| Crystal | Case | Method | Remark | Core-level N 1s binding-energy shift (relative to N bonded to 2 C and Zr in gaseous Zr(NMe2)4) [eV] |
|---|---|---|---|---|
| (101) surface of α-cristobalite SiO₂ with a single-silanol density of 4.9 nm⁻² | N atom (in C6H17N3Zr; bonded to 2 C and Zr; N-C 1.35 to 1.46 Å, N-Zr 2.10 Å) of the adsorbed product of the step O-Zr(NMe2)3* + H → O-Zr(NMe2)2(NMeCH2)* + H2 (earlier: Zr(NMe2)4 binds at O-H and loses NMe2 as HNMe2), coverage 0.61 per nm² | PBEsol ΔSCF on r2SCAN+rVV10 geometries | not checked against measurements; the product may have lower forms | 0.71 |